Computed values

Calculations on WAl3B8 (P6/mmm) with DFT (r2SCAN) yield an atomic volume of 8.5 A^3/atom.